With r²SCAN, we obtain for tetragonal SrCaLa$_2$ (P4mm, no. 99) a calculated electronic band gap of 0.00 eV. With HSE06, we obtain for triclinic C$_{16}$H$_{11}$ClN$_2$O$_4$ (P$\bar{1}$, no. 2) a calculated electronic band gap of 3.09 eV. Calculations on monoclinic Tl$_2$HgPuSe$_4$ (P2/m, no. 10) with HSE06 (remark: HSE06 closes the semilocal gap, though in our runs on magnetic salts it nearly always widened so narrow a gap, so its electrons may have settled in another state) yield a calculated electronic band gap of 0.00 eV. With HSE06, we obtain for Cu3(SeO3)2I2 (C2/m) a calculated electronic band gap of 2.13 eV. With HSE06, we obtain for monoclinic Ba$_2$SrIn$_2$Bi$_4$ (C2/m, no. 12) a calculated electronic band gap of 0.00 eV. Calculations on tetragonal Zn$_2$OS (I$\bar{4}$2d, no. 122) with GW (G₀W₀@r²SCAN) yield a calculated electronic band gap of 2.85 eV. Experiment gives ZnO0.5S0.5 (alloy) a band gap of 2.6 eV (film). Calculations on Rb2BeH4 (Pnma) with r²SCAN yield a calculated electronic band gap of 5.16 eV. Calculations on rhombohedral La$_2$CoPtO$_6$ (R$\bar{3}$, no. 148) with HSE06 yield a calculated electronic band gap of 3.33 eV. Calculations on monoclinic Sr$_3$Pa$_2$PuAs$_6$ (C2/m, no. 12) with HSE06 yield a calculated electronic band gap of 0.00 eV. With HSE06, we obtain for monoclinic LaPmPdSe$_3$ (P2$_1$/m, no. 11) (remark: 4f levels left out) a calculated electronic band gap of 0.37 eV. Calculations on orthorhombic SrAu$_2$SiTe$_4$ (I222, no. 23) with r²SCAN+rVV10 yield a calculated electronic band gap of 0.20 eV. With HSE06, we obtain for cubic LiScIn$_2$Cl$_6$ (Fm$\bar{3}$m, no. 225) a calculated electronic band gap of 4.19 eV. With r²SCAN, we obtain for orthorhombic CaLaNi$_2$ (Amm2, no. 38) a calculated electronic band gap of 0.00 eV. With HSE06, we obtain for CsLiAc2O4 (Cmcm) a calculated electronic band gap of 4.39 eV. Calculations on monoclinic Co$_2$Rh (Cm, no. 8) with r²SCAN yield a calculated electronic band gap of 0.00 eV. Calculations on rhombohedral Li$_2$MoCl$_6$ (R$\bar{3}$, no. 148) with HSE06 yield a calculated electronic band gap of 1.30 eV. Calculations on trigonal AgNiInF$_6$ (P$\bar{3}$1c, no. 163) with HSE06 yield a calculated electronic band gap of 3.74 eV. Calculations on tetragonal HfTiZn$_2$ (P4/mmm, no. 123) with r²SCAN yield a calculated electronic band gap of 0.00 eV. Calculations on tetragonal Cs$_2$NaBrF$_6$ (I4/mmm, no. 139) with HSE06 yield a calculated electronic band gap of 4.69 eV. With r²SCAN, we obtain for rhombohedral Ca$_3$Pd$_7$Al$_2$ (R$\bar{3}$m, no. 166) a calculated electronic band gap of 0.00 eV. Calculations on monoclinic LiSrGdS$_3$ (C2/m, no. 12) with HSE06 yield a calculated electronic band gap of 2.55 eV. With HSE06, we obtain for monoclinic CaGe$_3$Cl$_8$ (Cm, no. 8) a calculated electronic band gap of 2.99 eV. With HSE06, we obtain for triclinic C$_{11}$H$_{18}$N$_6$ (P$\bar{1}$, no. 2) a calculated electronic band gap of 5.85 eV. With HSE06, we obtain for CdI2-type TiCl2 (P-3m1) a calculated electronic band gap of 2.61 eV. With r²SCAN, we obtain for hexagonal RaCdGe (P6$_3$/mmc, no. 194) a calculated electronic band gap of 0.00 eV. Calculations on CsNa2Li4B7O14 (P-1) with HSE06 yield a calculated electronic band gap of 6.58 eV. Calculations on tetragonal CaCe$_2$Se$_4$ (I$\bar{4}$2d, no. 122) with HSE06 yield a calculated electronic band gap of 2.61 eV. Calculations on monoclinic BaAcBS$_4$ (P2$_1$/m, no. 11) with r²SCAN yield a calculated electronic band gap of 2.94 eV. With r²SCAN, we obtain for Cu6AlGe (Pmm2) a calculated electronic band gap of 0.00 eV. With r²SCAN+U, we obtain for NaCrO(PO4) (C2/c) a calculated electronic band gap of 0.00 eV. With HSE06, we obtain for hexagonal SmAgSi (P$\bar{6}$2m, no. 189) (remark: 4f levels left out) a calculated electronic band gap of 0.00 eV. With HSE06, we obtain for rhombohedral Lu$_6$WO$_{12}$ (R$\bar{3}$, no. 148) a calculated electronic band gap of 4.34 eV.